Sr4InGa (P-1) was studied in r2SCAN, where its μ0M equals 0.001 T and its Fermi-level spin polarization equals -77 %.

vanadium monoantimonide (VSb) (Pmma) was studied in r2SCAN+rVV10, where its μ0M equals 0.028 T and its Fermi-level spin polarization equals 22 %.

SrCa3Pu2N6 (C2/m) was studied in r2SCAN, where its μ0M equals 0.38 T.

Ca8Ga2Al (C2/m) was studied in r2SCAN, where its μ0M equals 0.028 T and its Fermi-level spin polarization equals 55 %.

Within r2SCAN, BaSr10Ca6 (P-31m) is found to have a μ0M of 0.013 T and a Fermi-level spin polarization of -2 %.

Within r2SCAN+U+rVV10, K3NaMn2Cl9 (P-3m1) is found to have a μ0M of 0.28 T and a Fermi-level spin polarization of 100 %.

CaLa2N2 (Immm) was studied in r2SCAN, where its μ0M equals 0.067 T and its Fermi-level spin polarization equals -34 %.

Within r2SCAN+rVV10, LaCoB (P4/nmm) is found to have a μ0M of 0.089 T and a Fermi-level spin polarization of -3 %.

Within r2SCAN, BaMg2RhGa (P4/mmm) is found to have a μ0M of 0.035 T and a Fermi-level spin polarization of 34 %.

Cs2CuF4 (Cmce) was studied in r2SCAN+U, where its μ0M equals 0.086 T.

Within r2SCAN+U, CsTi3F9 (C2/m) is found to have a μ0M of 0.23 T and a Fermi-level spin polarization of 100 %.

LaNi4Ag (F-43m) was studied in r2SCAN, where its μ0M equals 0.19 T and its Fermi-level spin polarization equals -60 %.

Within r2SCAN, WMnNi2 (I4/mmm) is found to have a μ0M of 0.55 T and a Fermi-level spin polarization of -31 %.

BaY(PO4)2 (C2/m) was studied in r2SCAN, where its μ0M equals 0.061 T.

Li2USnCl8 (P-1) was studied in r2SCAN+U, where its μ0M equals 0.068 T.

Within r2SCAN+rVV10, Rb2Ag2US4 (C2/m) is found to have a μ0M of 0.10 T.

Within r2SCAN+U+rVV10, CsCr2Cl6 (P-31m) is found to have a μ0M of 0.31 T.

Within r2SCAN+U, V4O9 (C2/m) is found to have a μ0M of 0.13 T.

Within r2SCAN+rVV10, Ba2ScAg3Bi4 (P-4m2) is found to have a μ0M of 0.019 T and a Fermi-level spin polarization of 36 %.

Within r2SCAN, La6SnGe (P4/mmm) is found to have a μ0M of 0.022 T and a Fermi-level spin polarization of -3 %.

SrAg3Pd4O12 (Im-3) was studied in r2SCAN, where its μ0M equals 0.028 T and its Fermi-level spin polarization equals 2 %.

K2RuBr2F4 (C2/m) was studied in r2SCAN, where its μ0M equals 0.12 T.

Within r2SCAN, LiAm(CO3)2 (C2/c) is found to have a μ0M of 0.64 T.

Within r2SCAN, Sr2AlS8O28 (P21/c) is found to have a μ0M of 0.021 T and a Fermi-level spin polarization of -72 %.